Relaxed structures from a DFT study of the aqueous half-reaction [Ti(NH3)(H2O)6]⁴⁺ + e⁻ ⇌ [Ti(NH3)(H2O)5]³⁺ + H2O

They can include metastable forms and fragments. Learned potentials proposed many of the starting structures.

A dissolved species (17 H, 1 N, 7 O and 1 Ti atoms, charge +4, singlet), relaxed in B3LYP-D4 in a continuum of water:
26
pbc="F F F"
Ti 0.002 -0.046 0.009
N 0.405 2.052 -0.151
H 1.415 2.225 -0.178
H -0.001 2.427 -1.017
H 0.006 2.598 0.619
O 0.786 -1.962 -0.58
O -1.12 -1.448 1.056
O 1.933 -0.109 0.743
O -0.094 0.589 2.042
O -1.21 -0.483 -1.582
O 1.243 0.261 -1.697
O -1.909 0.888 0.301
H 1.265 -2.481 0.09
H 0.222 -2.582 -1.078
H -1.16 -2.375 0.762
H -2.014 -1.19 1.345
H 2.118 -0.375 1.663
H 2.673 -0.41 0.185
H -0.235 -0.121 2.696
H 0.534 1.221 2.437
H -0.875 -0.872 -2.41
H -2.108 -0.831 -1.426
H 0.943 0.827 -2.433
H 1.538 -0.582 -2.092
H -2.329 1.383 -0.426
H -2.03 1.399 1.121

A dissolved species (15 H, 1 N, 6 O and 1 Ti atoms, charge +4, singlet), relaxed in B3LYP-D4 in a continuum of water:
23
pbc="F F F"
Ti -0.031 -0.037 -0.072
N 1.755 -1.068 0.432
H 1.627 -2.075 0.278
H 2.019 -0.935 1.415
H 2.55 -0.76 -0.146
O -1.394 1.428 0.564
O 1.038 1.275 1.11
O -1.807 -0.81 -0.647
O 0.392 -1.208 -1.689
O 0.344 1.369 -1.437
O -0.556 -0.94 1.67
H -1.996 1.238 1.307
H -1.907 1.902 -0.118
H 0.573 2.106 1.321
H 1.974 1.494 0.939
H -2.653 -0.461 -0.309
H -1.93 -1.761 -0.842
H 1.285 -1.243 -2.084
H -0.24 -1.225 -2.435
H 0.382 2.323 -1.234
H 0.194 1.254 -2.395
H -1.488 -1.164 1.854
H -0.133 -0.703 2.518

A dissolved species (17 H, 1 N, 7 O and 1 Ti atoms, charge +4, singlet), relaxed in B3LYP-D4 in a continuum of water:
26
pbc="F F F"
Ti -0.06 0.008 -0.011
N 0.153 0.419 2.08
H -0.664 0.953 2.402
H 0.183 -0.437 2.642
H 0.995 0.965 2.296
O 1.894 0.605 -0.181
O 1.153 -1.622 0.71
O -0.21 2.113 0.243
O -2.015 0.522 -0.438
O -0.302 -1.492 -1.381
O 0.088 0.942 -1.968
O -1.341 -1.361 1.016
H 2.162 1.472 -0.536
H 2.639 -0.014 -0.278
H 1.526 -2.203 0.022
H 1.854 -1.496 1.375
H -0.11 2.569 -0.615
H 0.329 2.61 0.885
H -2.245 1.457 -0.589
H -2.536 -0.021 -1.059
H -0.034 -1.438 -2.315
H -0.528 -2.415 -1.166
H 0.896 0.776 -2.487
H -0.667 0.848 -2.576
H -0.927 -2.211 1.253
H -2.232 -1.55 0.674

A dissolved species with 12 outer waters (41 H, 1 N, 19 O and 1 Ti atoms, charge +4, singlet), relaxed in B3LYP-D4 in a continuum of water:
62
pbc="F F F"
Ti 0.16 0.16 0.066
N 0.625 2.302 0.104
H 1.638 2.44 0.109
H 0.258 2.747 -0.741
H 0.229 2.809 0.897
O 0.96 -1.763 -0.744
O -0.82 -1.365 1.085
O 2.084 -0.009 0.676
O 0.092 0.651 2.123
O -1.089 -0.362 -1.468
O 1.232 0.677 -1.692
O -1.679 1.117 0.334
H 1.594 -2.186 -0.143
H 0.27 -2.437 -0.935
H -0.991 -2.191 0.562
H -1.698 -1.121 1.491
H 2.445 0.073 1.608
H 2.844 -0.221 0.047
H 0.254 -0.111 2.737
H 0.645 1.405 2.482
H -0.785 -0.679 -2.365
H -1.984 -0.756 -1.261
H 0.717 1.192 -2.378
H 1.613 -0.092 -2.171
H -1.998 1.635 -0.468
H -1.828 1.682 1.141
O 0.801 -1.245 3.934
H 0.698 -2.178 3.686
H 0.414 -1.17 4.821
O 1.695 2.518 3.081
H 1.43 2.884 3.939
H 2.389 1.853 3.282
O -3.364 -1.572 -0.849
H -4.177 -1.394 -1.346
H -3.55 -1.336 0.087
O 2.487 -1.22 -3.327
H 2.6 -2.184 -3.283
H 3.008 -0.933 -4.094
O -3.326 -0.904 1.876
H -3.536 0.01 2.13
H -3.712 -1.463 2.569
O -2.174 2.711 2.412
H -3.1 2.996 2.468
H -1.993 2.284 3.265
O -2.343 2.557 -1.772
H -3.208 2.361 -2.162
H -1.685 2.32 -2.466
O 4.062 -0.524 -0.959
H 3.665 -0.819 -1.804
H 4.62 -1.263 -0.667
O -0.308 1.81 -3.535
H -0.453 0.954 -3.99
H 0.045 2.418 -4.204
O -0.302 -0.952 -3.928
H -0.726 -1.664 -4.431
H 0.654 -1.17 -3.888
O -1.263 -3.369 -0.652
H -2.148 -3.019 -0.891
H -1.385 -4.292 -0.386
O 3.051 0.121 3.128
H 2.412 -0.469 3.59
H 3.933 -0.257 3.266

A dissolved species with 12 outer waters (41 H, 1 N, 19 O and 1 Ti atoms, charge +4, singlet), relaxed in B3LYP-D4 in a continuum of water:
62
pbc="F F F"
Ti 0.218 0.175 -0.254
N 0.712 2.285 -0.546
H 1.725 2.411 -0.591
H 0.315 2.628 -1.425
H 0.345 2.883 0.197
O 0.984 -1.79 -0.784
O -0.835 -1.164 0.933
O 2.178 0.171 0.385
O 0.187 0.952 1.707
O -1.051 -0.472 -1.689
O 1.347 0.402 -2.062
O -1.61 1.237 -0.099
H 1.664 -2.216 -0.191
H 0.28 -2.464 -0.917
H -1.048 -2.032 0.506
H -1.692 -0.845 1.349
H 2.352 -0.194 1.3
H 2.899 -0.2 -0.206
H 0.1 0.305 2.454
H 0.889 1.608 1.989
H -0.819 -0.85 -2.592
H -2.003 -0.687 -1.443
H 0.875 0.88 -2.813
H 1.561 -0.488 -2.388
H -1.908 1.724 -0.911
H -1.836 1.759 0.708
O 4.106 -1.035 -0.966
H 4.997 -0.731 -0.736
H 3.968 -1.856 -0.447
O 0.175 -0.693 3.851
H 0.08 -0.258 4.714
H -0.429 -1.453 3.875
O -0.584 -1.173 -4.159
H 0.214 -1.698 -4.333
H -0.347 -0.253 -4.401
O -3.194 -0.406 1.828
H -3.583 -0.876 2.581
H -3.134 0.542 2.088
O 2.9 -2.893 0.721
H 2.868 -3.837 0.937
H 2.866 -2.402 1.574
O -2.21 2.475 -2.42
H -2.291 3.441 -2.361
H -3.053 2.178 -2.801
O -3.53 -0.968 -0.963
H -3.802 -1.891 -1.076
H -3.543 -0.81 0.006
O 2.654 -1.027 2.71
H 3.38 -0.717 3.273
H 1.834 -0.971 3.254
O -2.626 2.294 2.173
H -2.044 2.546 2.908
H -3.31 2.981 2.136
O 2.023 2.664 2.53
H 2.843 2.568 2.019
H 1.77 3.594 2.42
O -1.183 -3.425 -0.489
H -1.972 -3.451 -1.053
H -1.104 -4.31 -0.1
O -0.057 1.578 -3.946
H 0.325 2.286 -4.487
H -0.834 1.97 -3.48

A dissolved species with 12 outer waters (39 H, 1 N, 18 O and 1 Ti atoms, charge +4, singlet), relaxed in B3LYP-D4 in a continuum of water:
59
pbc="F F F"
Ti 0.448 -0.711 0.364
N 2.359 -1.654 0.77
H 2.25 -2.672 0.736
H 2.727 -1.404 1.694
H 3.069 -1.401 0.076
O -0.92 0.662 1.189
O 1.681 0.783 1.084
O -1.295 -1.694 0.191
O 0.83 -1.915 -1.203
O 0.236 0.568 -1.141
O 0.271 -1.495 2.237
H -1.451 0.303 1.938
H -1.573 1.111 0.569
H 1.28 1.665 1.321
H 2.453 0.966 0.475
H -1.997 -1.281 -0.41
H -1.267 -2.688 0.002
H 1.668 -1.694 -1.715
H 0.077 -1.989 -1.898
H 0.137 1.569 -1.036
H 0.391 0.381 -2.121
H -0.602 -1.372 2.698
H 1.003 -1.343 2.914
O 0.78 3.247 1.663
H 1.472 3.856 1.967
H 0.069 3.313 2.321
O -2.564 1.889 -0.474
H -1.916 2.542 -0.808
H -3.313 2.396 -0.072
O 2.942 -1.008 -2.518
H 3.688 -1.552 -2.811
H 3.315 -0.294 -1.948
O 0.746 0.128 -3.669
H 0.836 0.917 -4.225
H 1.652 -0.236 -3.542
O -2.067 -0.729 3.234
H -2.878 -1.238 3.077
H -2.12 -0.417 4.152
O 3.633 1.038 -0.733
H 4.535 0.99 -0.374
H 3.593 1.894 -1.192
O -0.997 -1.939 -3.023
H -1.757 -1.475 -2.61
H -0.552 -1.247 -3.554
O -2.941 -0.591 -1.492
H -2.891 0.366 -1.239
H -3.878 -0.837 -1.454
O -1.205 -4.255 -0.268
H -1.159 -4.433 -1.222
H -2.001 -4.722 0.033
O 2.323 -1.118 3.798
H 2.349 -0.252 4.236
H 2.45 -1.769 4.507
O -0.119 3.134 -0.918
H 0.351 3.698 -1.551
H 0.227 3.362 -0.023
O -4.688 3.165 0.66
H -4.449 3.836 1.32
H -5.242 3.64 0.02

A dissolved species with 12 outer waters (39 H, 1 N, 18 O and 1 Ti atoms, charge +4, singlet), relaxed in B3LYP-D4 in a continuum of water:
59
pbc="F F F"
Ti 0.188 -0.476 0.573
N 1.909 -1.66 1.186
H 1.719 -2.655 1.046
H 2.141 -1.518 2.174
H 2.742 -1.428 0.635
O -1.076 1.013 1.356
O 1.415 0.786 1.539
O -1.664 -1.03 -0.121
O 0.584 -1.737 -0.93
O 0.425 0.88 -0.911
O -0.465 -1.446 2.216
H -1.698 0.719 2.061
H -1.615 1.541 0.688
H 1.099 1.701 1.779
H 2.421 0.845 1.357
H -2.534 -0.641 0.173
H -1.772 -1.359 -1.057
H 1.526 -1.837 -1.334
H -0.08 -1.835 -1.682
H 0.396 1.876 -0.723
H -0.001 0.753 -1.811
H -1.381 -1.224 2.554
H 0.143 -1.496 3.025
O -2.205 -3.802 -4.201
H -1.701 -4.622 -4.075
H -3.13 -4.059 -4.06
O 3.914 0.909 0.972
H 4.327 1.742 1.244
H 3.852 0.948 -0.014
O 1.246 -1.536 4.166
H 1.223 -0.75 4.736
H 1.17 -2.293 4.77
O 0.835 3.327 2.173
H 0.088 3.486 2.772
H 1.589 3.794 2.567
O -4.084 -0.168 0.611
H -4.809 -0.7 0.244
H -4.288 0.752 0.372
O 0.245 3.439 -0.487
H 0.502 3.583 0.455
H 0.796 4.03 -1.023
O 2.937 -1.927 -1.902
H 3.192 -0.973 -1.963
H 2.94 -2.263 -2.812
O -2.748 -0.397 2.967
H -3.135 -0.335 3.853
H -3.481 -0.399 2.311
O -0.634 0.732 -3.339
H 0.043 0.848 -4.026
H -1.281 1.44 -3.496
O -2.372 2.529 -0.354
H -1.574 3.051 -0.591
H -2.615 2.056 -1.165
O 3.25 0.763 -1.669
H 3.533 1.37 -2.37
H 2.296 0.93 -1.535
O -1.387 -1.784 -2.603
H -1.266 -0.968 -3.136
H -1.691 -2.525 -3.189
